DFT results

trigonal Nb4Mn6MgO18 in P3, no. 143
functional: r²SCAN+U
m_e* in the ab plane: 6.2 m_e